Calculated properties

Calculations on a Mg dopant on an Al site adjacent to a Mg dopant on an Al site in corundum (Al2O3) (in its lowest form at each charge) with HSEsol (remark: not checked against measurements) yield a transition level above valence band (0/-1) of 0.81 eV, a pressure coefficient of the transition level's height above the valence band (0/-1) of -2 meV/GPa and a pressure coefficient of the transition level's depth below the conduction band (0/-1) of 52 meV/GPa.